Relaxed structures from a DFT study of C on Si's site near the interface of SiO2 on the polar faces of 4H-SiC

They can include metastable forms and reference structures, such as a clean host or a free molecule. Learned potentials proposed many of the starting structures, and made any amorphous part.

A periodic cell (C92H8O63Si119, charge -2), relaxed in r2SCAN:
282
Lattice="11.0972 0 0 -0.4268 11.089 0 -0.8096 0.6209 25.9901" pbc="T T T"
C 4.01 4.682 0.449
C 4.9 1.678 0.614
C 0.915 5.339 0.632
C 7.931 1.071 0.729
C 1.853 2.413 0.738
C 6.135 6.892 0.684
C 3.17 7.679 0.666
C 8.246 9.057 0.695
C 10.819 0.151 0.771
C 9.975 3.08 0.776
C 6.999 3.922 0.752
C 9.154 6.105 0.778
C 0.168 8.329 0.786
C 5.283 9.849 0.781
C 2.294 10.592 0.753
Si 2.709 5.912 1.089
Si 3.594 2.945 1.191
Si 5.694 5.163 1.244
Si 6.563 2.206 1.319
Si 0.572 3.622 1.332
Si 7.825 7.348 1.329
Si 4.851 8.115 1.323
Si 1.889 8.844 1.33
Si 7.008 10.349 1.257
Si 4.007 11.076 1.333
Si 1.438 0.689 1.361
Si 8.709 4.354 1.356
Si -0.248 6.621 1.381
Si 9.964 9.526 1.352
Si 9.605 1.398 1.483
C 3.602 2.922 3.14
C 2.725 5.861 3.096
C 6.577 2.172 3.219
C 0.602 3.634 3.231
C 8.716 4.38 3.241
C 5.706 5.13 3.168
C 7.862 7.339 3.222
C 4.875 8.094 3.22
C 1.89 8.83 3.233
C 9.987 9.54 3.247
C 7.022 10.332 3.187
C 4.023 11.06 3.228
C 1.454 0.691 3.251
C 9.585 1.41 3.324
C -0.235 6.59 3.256
Si 6.158 0.448 3.845
Si 3.173 1.2 3.836
Si 5.292 3.408 3.817
Si 2.324 4.15 3.791
Si 7.419 5.613 3.83
Si 4.427 6.359 3.794
Si 1.484 7.089 3.824
Si 6.582 8.588 3.828
Si 3.597 9.325 3.849
Si 0.198 1.919 3.898
Si 8.283 2.654 3.87
Si 10.432 4.866 3.862
Si 9.573 7.819 3.865
Si 0.608 10.044 3.867
Si 8.716 10.768 3.884
C 6.17 0.425 5.747
C 5.31 3.388 5.731
C 2.34 4.132 5.719
C 7.439 5.603 5.734
C 4.451 6.349 5.716
C 1.491 7.08 5.735
C 6.594 8.573 5.735
C 3.183 1.181 5.75
C 0.199 1.908 5.783
C 8.294 2.641 5.76
C 10.441 4.858 5.754
C 9.586 7.814 5.759
C 3.608 9.313 5.754
C 0.62 10.039 5.77
C 8.725 10.763 5.773
Si 5.728 5.117 6.348
Si 1.482 0.676 6.393
Si 9.58 1.403 6.377
Si 6.586 2.144 6.368
Si 3.612 2.9 6.373
Si 0.64 3.637 6.368
Si 8.728 4.369 6.361
Si 2.762 5.849 6.367
Si -0.214 6.584 6.36
Si 7.869 7.333 6.354
Si 4.887 8.072 6.36
Si 1.908 8.803 6.378
Si 10.013 9.537 6.392
Si 7.018 10.284 6.39
Si 4.038 11.032 6.381
C 8.745 4.354 8.246
C 5.74 5.107 8.239
C -0.2 6.579 8.245
C 7.879 7.328 8.237
C 1.49 0.667 8.29
C 9.589 1.388 8.257
C 6.595 2.123 8.258
C 3.625 2.882 8.28
C 0.655 3.626 8.255
C 2.771 5.838 8.274
C 4.902 8.06 8.263
C 1.92 8.793 8.276
C 10.024 9.531 8.284
C 7.029 10.276 8.288
C 4.048 11.018 8.285
Si 7.009 3.852 8.838
Si 9.179 6.108 8.832
Si 7.89 0.911 8.921
Si 4.897 1.648 8.938
Si 1.924 2.397 8.924
Si 10.054 3.1 8.854
Si 4.048 4.603 8.914
Si 1.067 5.341 8.911
Si 6.182 6.824 8.887
Si 3.205 7.561 8.915
Si 0.214 8.296 8.906
Si 8.312 9.04 8.911
Si 5.326 9.779 8.924
Si 2.346 10.517 8.916
Si -0.65 11.26 8.914
C 10.076 3.074 10.72
C 7.013 3.829 10.692
C 9.19 6.102 10.685
C 7.905 0.903 10.839
C 1.932 2.393 10.833
C 4.064 4.593 10.824
C 1.077 5.326 10.825
C 6.199 6.81 10.784
C 3.224 7.553 10.822
C 0.222 8.28 10.802
C 8.323 9.028 10.811
C 5.34 9.769 10.833
C 2.353 10.508 10.806
C -0.644 11.256 10.811
C 4.905 1.636 10.87
Si 8.76 4.335 11.117
Si 1.499 0.657 11.423
Si 5.8 5.073 11.394
Si -0.227 6.544 11.415
Si 7.912 7.28 11.407
Si 1.93 8.782 11.434
Si 10.042 9.524 11.423
Si 9.614 1.402 11.48
Si 6.633 2.142 11.465
Si 3.626 2.883 11.509
Si 0.629 3.601 11.47
Si 2.793 5.828 11.46
Si 4.941 8.039 11.469
Si 7.051 10.259 11.47
Si 4.05 10.981 11.489
C 8.775 4.307 12.842
C 1.513 0.648 13.276
C 5.853 5.047 13.271
C -0.242 6.506 13.319
C 7.946 7.24 13.306
C 1.93 8.769 13.309
C 10.057 9.528 13.294
C 6.654 2.141 13.399
C 0.598 3.593 13.425
C 2.822 5.835 13.361
C 4.981 8.018 13.398
C 7.063 10.248 13.368
C 4.057 10.952 13.404
C 9.62 1.415 13.471
C 3.614 2.891 13.472
Si 7.672 5.407 13.817
Si 8.391 2.848 13.907
Si 10.232 4.763 13.872
Si 4.596 6.268 13.928
Si 1.468 7.048 13.922
Si 9.64 7.784 13.887
Si 0.668 10.015 13.912
Si 6.199 0.391 13.998
Si 3.195 1.111 13.989
Si 0.27 1.834 14.034
Si 5.382 3.379 13.969
Si 6.718 8.491 14.013
Si 3.627 9.175 14.038
Si 8.771 10.731 13.999
Si 2.28 4.173 14.053
C 8.751 4.378 15.168
H 1.328 7.127 15.371
O 9.6 7.892 15.516
O 0.736 10.164 15.546
O 2.993 0.984 15.611
O 5.558 3.578 15.595
O 4.839 6.11 15.551
O 7.066 8.506 15.641
O 3.525 8.84 15.635
O 8.79 10.441 15.629
O 5.626 11.458 15.609
O 0.485 1.604 15.681
O 2.017 4.489 15.655
Si 8.565 8.93 16.243
Si 1.585 0.478 16.299
H 8.73 4.42 16.253
Si 5.214 4.858 16.528
H 10.436 1.674 17.114
Si 2.441 5.121 17.104
O 2.582 6.73 17.111
Si 3.325 8.192 17.138
Si 6.203 0.658 17.189
O 7.448 1.672 17.332
O 3.901 4.487 17.389
O 6.292 5.225 17.659
O 4.867 1.393 17.763
O 4.799 8.019 17.806
O 8.851 8.821 17.808
O 10.027 1.399 17.944
O 6.113 10.33 17.902
O 1.263 11.419 17.874
O 2.487 9.203 18.006
O 1.502 4.565 18.289
Si 8.62 1.999 18.397
O 8.703 3.62 18.497
O 8.913 6.286 18.494
Si 5.716 8.984 18.741
Si 1.465 10.101 18.956
Si 8.584 7.795 19.061
Si 4.548 2.16 19.172
Si 5.901 4.949 19.252
O 6.982 8.114 19.269
O 3.041 2.708 19.375
O 5.563 3.382 19.389
Si 8.696 4.956 19.403
O 0.168 9.408 19.406
Si 1.872 3.777 19.682
H 4.83 5.818 19.733
O 8.202 1.286 19.79
O 4.878 9.483 20.014
O 7.25 5.163 20.111
O 0.564 2.987 20.212
O 2.488 10.582 20.198
O 4.948 1.088 20.294
O 9.299 7.736 20.512
O 9.769 4.762 20.582
Si 4.016 10.683 20.678
O 2.25 4.88 20.83
Si 8.637 1.075 21.327
Si -0.518 3.545 21.289
O 8.957 10.696 21.532
O 0.625 6.824 21.589
O 9.578 2.35 21.706
C -0.791 10.483 21.725
Si -0.775 7.658 21.786
Si 1.413 5.492 22.115
O 7.277 1.017 22.227
O -0.619 9.247 22.177
O 4.504 10.648 22.237
O 0.306 4.309 22.482
O 9.583 6.812 22.999
Si 5.558 11.562 23.066
O 2.457 5.652 23.357
O 5.153 1.641 23.793
O 8.714 4.51 24.096
O 3.943 3.763 24.165
O 1.083 7.793 24.229
O 9.733 2.094 24.328
O 5.006 6.038 24.269
O 3.902 8.26 24.302
O 6.624 8.308 24.261
O 2.361 10.133 24.333
O 6.112 10.73 24.332
O 2.56 1.608 24.365
Si 9.486 5.966 24.36
O 8.65 10.453 24.359
O -0.048 11.278 24.379
Si 3.557 5.272 24.492
Si 3.999 2.268 24.705
Si 2.33 8.541 24.737
Si 5.262 7.564 24.794
Si 7.264 9.723 24.826
Si 10.02 0.595 24.898
Si 1.47 11.319 24.885
Si 8.748 3.178 25.034
O -0.229 5.652 25.212
O 7.406 2.177 25.323
O 8.494 6.845 25.322
H 0.967 3.027 25.632
H 6.214 4.528 25.646
H -0.599 8.88 25.678
H 4.427 10.457 25.679

A periodic cell (C92H8O63Si119, charge -1, net moment 1 μB), relaxed in r2SCAN:
282
Lattice="11.0972 0 0 -0.4268 11.089 0 -0.8096 0.6209 25.9901" pbc="T T T"
C 4.033 4.676 0.439
C 4.937 1.67 0.596
C 0.937 5.339 0.63
C 3.182 7.671 0.642
C 7.954 1.073 0.725
C 1.877 2.411 0.727
C 6.156 6.892 0.677
C 8.277 9.056 0.695
C 2.314 10.593 0.731
C 10.845 0.147 0.75
C 9.998 3.083 0.769
C 7.02 3.922 0.751
C 9.175 6.107 0.771
C 0.188 8.327 0.78
C 5.301 9.844 0.774
Si 2.73 5.907 1.087
Si 3.621 2.937 1.177
Si 5.715 5.162 1.243
Si 6.587 2.206 1.323
Si 0.595 3.621 1.329
Si 7.844 7.348 1.33
Si 4.865 8.111 1.314
Si 1.908 8.843 1.318
Si 7.028 10.348 1.25
Si 4.029 11.074 1.324
Si 1.46 0.688 1.352
Si 8.729 4.356 1.355
Si -0.229 6.62 1.382
Si 9.989 9.527 1.353
Si 9.628 1.396 1.474
C 3.617 2.92 3.132
C 2.737 5.861 3.092
C 1.466 0.691 3.244
C 6.589 2.173 3.22
C 0.615 3.634 3.228
C 8.729 4.381 3.24
C 5.717 5.131 3.167
C 7.872 7.339 3.222
C 4.882 8.093 3.213
C 1.902 8.831 3.224
C 10 9.542 3.246
C 7.032 10.332 3.183
C 4.033 11.06 3.221
C 9.598 1.41 3.317
C -0.225 6.591 3.255
Si 6.168 0.448 3.843
Si 3.184 1.2 3.832
Si 5.303 3.408 3.818
Si 2.337 4.148 3.788
Si 7.428 5.614 3.832
Si 4.437 6.359 3.795
Si 1.494 7.09 3.822
Si 6.589 8.589 3.826
Si 3.606 9.325 3.846
Si 0.209 1.919 3.895
Si 8.294 2.654 3.869
Si 10.443 4.866 3.863
Si 9.582 7.821 3.866
Si 0.619 10.046 3.865
Si 8.725 10.769 3.883
C 6.171 0.427 5.749
C 5.312 3.391 5.734
C 2.342 4.134 5.72
C 7.44 5.605 5.737
C 4.452 6.352 5.718
C 1.492 7.083 5.736
C 6.593 8.575 5.737
C 3.185 1.183 5.751
C 0.201 1.909 5.783
C 8.297 2.643 5.762
C 10.443 4.86 5.756
C 9.586 7.816 5.762
C 3.609 9.315 5.755
C 0.621 10.041 5.771
C 8.725 10.765 5.775
Si 1.482 0.678 6.395
Si 9.58 1.405 6.38
Si 6.586 2.147 6.37
Si 3.612 2.902 6.375
Si 0.64 3.638 6.37
Si 8.728 4.371 6.364
Si 5.728 5.12 6.352
Si 2.762 5.852 6.37
Si -0.215 6.587 6.363
Si 7.867 7.335 6.359
Si 4.886 8.075 6.364
Si 1.908 8.806 6.381
Si 10.012 9.54 6.395
Si 7.017 10.286 6.393
Si 4.038 11.034 6.384
C 5.731 5.113 8.248
C 7.867 7.332 8.246
C 1.482 0.671 8.297
C 9.581 1.391 8.264
C 6.586 2.127 8.265
C 3.617 2.886 8.287
C 0.647 3.629 8.26
C 8.735 4.358 8.253
C 2.763 5.843 8.282
C -0.21 6.583 8.252
C 4.891 8.065 8.273
C 1.911 8.797 8.284
C 10.015 9.535 8.291
C 7.019 10.28 8.297
C 4.039 11.021 8.294
Si 6.997 3.857 8.846
Si 9.167 6.112 8.838
Si 7.879 0.915 8.928
Si 4.887 1.651 8.945
Si 1.914 2.4 8.928
Si 10.043 3.104 8.859
Si 4.038 4.608 8.92
Si 1.057 5.345 8.914
Si 6.169 6.831 8.899
Si 3.194 7.566 8.924
Si 0.203 8.3 8.912
Si 8.302 9.044 8.917
Si 5.315 9.783 8.934
Si 2.335 10.521 8.924
Si -0.66 11.264 8.919
C 10.056 3.08 10.729
C 6.991 3.836 10.704
C 9.168 6.108 10.695
C 1.914 2.397 10.844
C 4.045 4.599 10.835
C 1.058 5.332 10.831
C 6.174 6.821 10.808
C 3.203 7.561 10.84
C 0.203 8.287 10.815
C 8.305 9.034 10.823
C 2.333 10.513 10.821
C -0.661 11.262 10.823
C 7.885 0.908 10.853
C 4.886 1.639 10.885
C 5.32 9.775 10.852
Si 8.739 4.34 11.125
Si 1.48 0.663 11.434
Si 5.778 5.08 11.409
Si -0.249 6.549 11.419
Si 7.891 7.288 11.419
Si 1.909 8.789 11.449
Si 10.021 9.53 11.432
Si 9.594 1.408 11.486
Si 6.611 2.148 11.476
Si 3.607 2.889 11.515
Si 0.61 3.608 11.472
Si 2.772 5.833 11.466
Si 4.912 8.052 11.496
Si 7.032 10.263 11.482
Si 4.026 10.985 11.503
C 8.746 4.312 12.851
C 1.486 0.656 13.297
C 5.823 5.058 13.294
C -0.272 6.511 13.325
C 7.916 7.248 13.325
C 1.896 8.777 13.336
C 10.028 9.534 13.312
C 6.625 2.147 13.423
C 0.572 3.602 13.432
C 2.793 5.84 13.37
C 7.037 10.25 13.387
C 4.022 10.958 13.43
C 9.592 1.42 13.488
C 3.589 2.9 13.485
C 4.935 8.038 13.457
Si 7.646 5.414 13.829
Si 8.364 2.855 13.92
Si 10.204 4.77 13.878
Si 4.56 6.277 13.947
Si 1.434 7.048 13.925
Si 9.613 7.788 13.897
Si 0.632 10.023 13.926
Si 6.17 0.392 14.003
Si 3.17 1.126 14
Si 0.238 1.849 14.034
Si 5.353 3.389 13.989
Si 6.688 8.495 14.039
Si 8.743 10.735 14.016
Si 2.255 4.179 14.055
Si 3.57 9.193 14.102
C 8.727 4.387 15.178
H 1.29 7.114 15.375
O 9.583 7.893 15.534
O 2.966 1.002 15.637
O 5.508 3.596 15.624
O 4.779 6.136 15.578
O 0.691 10.184 15.575
O 5.587 11.417 15.616
O 0.452 1.631 15.698
O 2 4.483 15.665
O 7.043 8.498 15.676
O 3.359 8.924 15.739
O 8.765 10.437 15.655
Si 1.548 0.509 16.282
H 8.709 4.431 16.263
Si 8.543 8.923 16.259
Si 5.174 4.888 16.544
H 10.405 1.651 17.093
Si 2.394 5.115 17.114
Si 6.202 0.616 17.182
O 2.462 6.733 17.151
Si 3.114 8.225 17.214
O 7.429 1.65 17.301
O 3.869 4.536 17.429
O 6.258 5.274 17.668
O 4.863 1.303 17.807
O 8.857 8.791 17.837
O 10.007 1.368 17.929
O 4.584 8.117 17.9
O 6.136 10.29 17.897
O 1.226 11.44 17.887
O 2.094 9.064 18.175
O 1.467 4.525 18.294
Si 8.598 1.986 18.363
O 8.691 3.603 18.446
O 8.894 6.242 18.497
Si 5.666 8.982 18.745
Si 8.522 7.736 19.052
Si 1.459 10.292 19.053
Si 4.563 2.147 19.172
O 6.912 8.045 19.225
O 3.036 2.644 19.329
O 5.559 3.382 19.334
Si 5.891 4.956 19.255
Si 8.687 4.902 19.397
Si 1.882 3.725 19.662
O 8.166 1.316 19.767
H 4.83 5.809 19.783
O 0.005 10.04 19.786
O 4.899 9.532 20.043
O 7.249 5.128 20.114
O 0.586 2.918 20.2
O 2.518 10.627 20.249
O 4.959 1.135 20.357
O 9.341 7.745 20.462
O 9.764 4.683 20.57
Si 4.078 10.725 20.743
O 2.3 4.794 20.821
C -0.517 10.234 21.076
O 9.275 10.71 21.08
Si 8.762 0.969 21.227
Si -0.493 3.484 21.279
O 0.653 6.708 21.509
O 9.653 2.25 21.69
Si -0.705 7.59 21.746
O -0.323 9.194 21.919
Si 1.46 5.408 22.104
O 7.449 0.772 22.188
O 4.56 10.645 22.283
O 0.336 4.244 22.465
O 9.626 6.844 22.988
Si 5.668 11.541 23.076
O 2.489 5.594 23.341
O 5.269 1.674 23.728
O 8.753 4.52 24.078
O 1.137 7.761 24.137
O 4.017 3.755 24.157
O 6.649 8.317 24.248
O 2.661 1.576 24.32
O 9.738 2.095 24.313
O 5.028 6.048 24.255
O 3.934 8.275 24.29
O 2.351 10.114 24.302
O 8.7 10.433 24.321
O -0.009 11.337 24.31
Si 9.512 5.979 24.358
O 6.164 10.745 24.379
Si 3.597 5.255 24.491
Si 4.091 2.253 24.676
Si 2.349 8.524 24.709
Si 5.287 7.57 24.789
Si 7.315 9.713 24.835
Si 10.052 0.597 24.874
Si 1.503 11.325 24.862
Si 8.768 3.188 25.029
O -0.204 5.67 25.201
O 7.423 2.191 25.318
O 8.513 6.853 25.311
H 0.986 3.027 25.621
H 6.233 4.526 25.646
H -0.593 8.881 25.671
H 4.441 10.448 25.672

A periodic cell (C92H8O63Si119, charge -1, net moment 1 μB), relaxed in r2SCAN:
282
Lattice="11.0972 0 0 -0.4268 11.089 0 -0.8096 0.6209 25.9901" pbc="T T T"
C 4.048 4.648 0.492
C 4.914 1.654 0.647
C 3.147 7.646 0.58
C 10.84 0.129 0.737
C 7.951 1.069 0.712
C 1.876 2.402 0.749
C 0.966 5.326 0.707
C 6.143 6.879 0.678
C 8.262 9.044 0.681
C 2.303 10.583 0.75
C 10.004 3.076 0.755
C 7.019 3.91 0.761
C 9.174 6.088 0.786
C 0.171 8.307 0.785
C 5.291 9.836 0.767
Si 3.614 2.915 1.234
Si 2.749 5.872 1.155
Si 6.581 2.195 1.335
Si 5.723 5.146 1.284
Si 7.841 7.341 1.331
Si 4.863 8.102 1.31
Si 1.881 8.838 1.322
Si 7.024 10.34 1.253
Si 1.441 0.682 1.37
Si 0.594 3.596 1.364
Si 8.728 4.336 1.363
Si -0.237 6.605 1.421
Si 9.968 9.52 1.357
Si 4.02 11.061 1.355
Si 9.629 1.384 1.47
C 2.744 5.856 3.11
C 6.584 2.161 3.222
C 3.608 2.91 3.16
C 0.609 3.624 3.244
C 8.728 4.368 3.241
C 5.719 5.122 3.184
C 7.866 7.328 3.217
C 4.865 8.084 3.197
C 1.897 8.813 3.214
C 9.991 9.534 3.244
C 7.026 10.321 3.176
C 4.026 11.048 3.233
C 1.459 0.678 3.251
C 9.592 1.402 3.31
C -0.232 6.585 3.273
Si 6.165 0.436 3.849
Si 3.174 1.186 3.849
Si 5.301 3.394 3.83
Si 2.328 4.137 3.811
Si 7.429 5.602 3.841
Si 4.44 6.352 3.807
Si 1.488 7.079 3.838
Si 6.58 8.581 3.818
Si 0.2 1.906 3.9
Si 8.289 2.64 3.875
Si 10.437 4.854 3.877
Si 9.572 7.815 3.872
Si 3.598 9.315 3.853
Si 0.611 10.034 3.866
Si 8.716 10.764 3.881
C 6.162 0.415 5.746
C 5.305 3.377 5.737
C 2.336 4.122 5.727
C 7.435 5.593 5.736
C 4.446 6.34 5.719
C 1.486 7.071 5.738
C 6.583 8.561 5.725
C 3.177 1.168 5.756
C 0.193 1.896 5.784
C 8.29 2.631 5.76
C 10.435 4.848 5.76
C 9.577 7.805 5.76
C 3.6 9.299 5.751
C 0.615 10.026 5.766
C 8.718 10.754 5.768
Si 1.475 0.666 6.397
Si 9.572 1.394 6.379
Si 6.581 2.136 6.372
Si 3.605 2.89 6.38
Si 0.634 3.627 6.375
Si 8.721 4.359 6.365
Si 5.724 5.108 6.354
Si 2.754 5.842 6.375
Si -0.222 6.576 6.365
Si 7.858 7.325 6.355
Si 4.878 8.064 6.364
Si 1.902 8.795 6.382
Si 10.004 9.53 6.39
Si 7.008 10.276 6.386
Si 4.031 11.022 6.384
C 8.73 4.357 8.249
C 5.726 5.111 8.244
C -0.214 6.582 8.248
C 7.862 7.331 8.237
C 1.478 0.669 8.293
C 9.576 1.392 8.258
C 6.58 2.126 8.261
C 3.612 2.886 8.287
C 0.643 3.627 8.259
C 2.758 5.841 8.28
C 4.886 8.064 8.266
C 1.907 8.796 8.281
C 10.01 9.536 8.281
C 7.013 10.278 8.285
C 4.033 11.021 8.288
Si 6.993 3.857 8.839
Si 9.162 6.113 8.831
Si 7.874 0.916 8.914
Si 4.882 1.651 8.941
Si 1.909 2.399 8.927
Si 10.038 3.107 8.853
Si 4.034 4.608 8.92
Si 1.052 5.345 8.911
Si 6.164 6.831 8.889
Si 3.189 7.565 8.917
Si 0.199 8.302 8.903
Si 8.296 9.046 8.903
Si 5.308 9.784 8.921
Si 2.331 10.523 8.919
Si -0.664 11.266 8.909
C 10.054 3.096 10.719
C 6.991 3.848 10.696
C 9.167 6.118 10.686
C 7.883 0.922 10.832
C 1.912 2.406 10.841
C 4.041 4.606 10.833
C 1.056 5.34 10.829
C 6.172 6.828 10.792
C 3.198 7.566 10.831
C 0.201 8.295 10.8
C 8.299 9.045 10.802
C 5.313 9.784 10.834
C 2.331 10.523 10.816
C -0.663 11.272 10.807
C 4.884 1.648 10.876
Si 8.737 4.354 11.118
Si 1.476 0.672 11.425
Si 5.776 5.088 11.398
Si -0.253 6.56 11.409
Si 7.888 7.298 11.398
Si 1.904 8.796 11.431
Si 10.017 9.54 11.403
Si 7.025 10.277 11.448
Si 9.595 1.425 11.46
Si 6.609 2.163 11.458
Si 3.606 2.895 11.512
Si 0.606 3.616 11.469
Si 2.77 5.84 11.464
Si 4.909 8.056 11.47
Si 4.025 10.998 11.489
C 8.745 4.33 12.845
C 1.481 0.662 13.292
C 5.821 5.067 13.282
C -0.276 6.526 13.316
C 7.908 7.263 13.302
C 1.892 8.784 13.317
C 10.021 9.55 13.277
C 7.027 10.271 13.345
C 9.59 1.446 13.444
C 6.626 2.166 13.396
C 0.57 3.613 13.433
C 2.79 5.848 13.377
C 4.931 8.043 13.42
C 4.025 10.972 13.422
C 3.584 2.904 13.493
Si 7.641 5.43 13.819
Si 8.36 2.869 13.906
Si 10.202 4.785 13.875
Si 4.564 6.285 13.934
Si 1.429 7.06 13.919
Si 9.604 7.805 13.858
Si 0.622 10.026 13.898
Si 8.736 10.774 13.939
Si 6.176 0.419 13.981
Si 3.162 1.129 14.001
Si 0.228 1.859 14.014
Si 5.355 3.399 13.97
Si 6.674 8.518 13.981
Si 3.578 9.206 14.045
Si 2.251 4.185 14.06
C 8.723 4.398 15.17
H 1.281 7.133 15.371
O 9.553 7.941 15.497
O 6.057 0.409 15.602
O 2.939 0.985 15.643
O 5.53 3.603 15.606
O 4.808 6.144 15.571
O 7.008 8.564 15.624
O 0.666 10.165 15.554
O 8.752 10.521 15.579
O 0.418 1.62 15.687
O 2 4.477 15.683
O 3.397 8.932 15.678
Si 8.509 9.011 16.139
Si 1.505 0.495 16.252
H 8.702 4.435 16.256
Si 5.202 4.887 16.531
H 10.356 1.725 17.134
Si 2.429 5.12 17.113
O 2.548 6.736 17.12
Si 3.225 8.21 17.128
Si 6.254 0.765 17.151
O 7.461 1.825 17.266
O 3.896 4.522 17.415
O 6.275 5.261 17.679
O 8.811 8.967 17.714
O 4.907 1.442 17.765
O 4.701 8.166 17.799
O 6.148 10.44 17.902
O 1.149 11.378 17.87
O 9.983 1.509 18
O 2.232 9.055 18.109
O 1.51 4.622 18.348
Si 8.574 2.165 18.406
O 8.739 3.799 18.481
O 8.928 6.484 18.721
Si 5.652 9.121 18.698
Si 8.476 8.012 18.949
Si 1.518 10.219 18.951
Si 4.509 2.205 19.141
O 2.934 2.567 19.186
Si 5.867 5.016 19.271
O 6.91 8.234 19.252
O 5.419 3.481 19.454
Si 8.695 5.054 19.494
O 0.021 9.677 19.541
Si 1.855 3.674 19.638
H 4.843 5.951 19.73
O 8.017 1.556 19.774
O 4.774 9.58 19.954
O 7.218 5.206 20.143
O 0.491 2.989 20.158
O 4.821 1.16 20.318
O 9.43 8.431 20.273
O 2.401 10.591 20.256
C -0.59 9.082 20.507
O 9.798 4.862 20.648
Si 3.987 10.753 20.717
O 2.458 4.549 20.896
Si 8.604 1.073 21.246
Si -0.564 3.542 21.283
O 9.001 10.85 21.252
O 9.466 2.444 21.685
O 1.06 6.591 21.695
O -0.02 8.93 21.657
O 7.215 1.06 22.186
Si 1.651 5.145 22.177
O 4.477 10.644 22.244
O 0.391 4.149 22.484
Si 0.238 7.586 22.653
Si 5.589 11.545 23.063
O 9.972 6.871 23.157
O 2.496 5.482 23.514
O 5.138 1.525 23.868
O 1.161 8.043 23.881
O 8.863 4.503 24.07
O 4.13 3.716 24.216
O 3.929 8.218 24.232
O 9.764 2.058 24.3
O 5.048 6.018 24.283
O 6.665 8.258 24.257
O 2.404 10.184 24.329
O 8.707 10.379 24.331
O 6.156 10.665 24.285
O -0.011 11.232 24.314
O 2.557 1.653 24.377
Si 9.597 5.929 24.443
Si 3.668 5.182 24.61
Si 2.442 8.62 24.724
Si 4.034 2.227 24.766
Si 5.306 7.537 24.802
Si 7.308 9.686 24.813
Si 1.477 11.361 24.903
Si 9.62 11.642 24.855
Si 8.794 3.152 25.016
O -0.078 5.753 25.245
O 7.431 2.182 25.297
O 8.551 6.807 25.322
H 0.991 3.032 25.644
H 6.239 4.513 25.657
H -0.663 8.882 25.679
H 4.45 10.48 25.665
